Simulation summary

[DFT-PBE] ordered Ge₀.₅Si₀.₅O₂ [#69]: cell volume per atom = 20 Å^3/atom
[PET-OMat-S+D3(BJ) (machine-learned potential)] Ag2CeAs2 [P-3m1], -1% biaxial strain in the (10-10) plane (remark: without LO-TO splitting): highest phonon wavenumber at q = 0 (without LO–TO splitting) = 193 cm-1
[SevenNet-l3i5 (machine-learned potential)] PbGeSiS₆ [#3]: E_f = -0.1 eV/atom
[vdW-DF-C09] TiS [#194], +3% [112̄0] uniaxial strain (remark: doubtful: the average over energy may be far from the value at the Fermi level itself, and can even change the other way): average DOS within approximately ±0.2 eV of the Fermi level = 0.564 states/eV per atom